{"compound": "alpha-cristobalite SiO2 (101) surface carrying 4.9 × 10¹⁴ single silanols/cm²", "system": "band of the antisymmetric Si-Cl stretch of Cl bonded to Si (2 modes per cell) at the reacting site after the step O-H* + Si(nPr)Cl3 → O-SiCl3* + C3H8, 1.6 nm² cell", "method": "rev-vdW-DF2", "remark": "not checked against measurements; the product may have lower forms", "per-cell infrared absorption intensity for light polarized normal to the surface [km/mol]": 1.2}
{"compound": "H–Si(111) (one Si–H bond per surface Si)", "system": "band of the scissor of CH2 bonded to C and N (mixed with the antisymmetric deformation of CH3 bonded to C; 2 modes per cell) at the reacting site after the step Si-H* + Hf(NEtMe)4 → Si-Hf(NEtMe)3* + HNEtMe, 1.2 nm² cell", "method": "PBEsol", "remark": "not checked against measurements; the product may have lower forms", "per-cell infrared absorption intensity for light polarized normal to the surface [km/mol]": 0.4}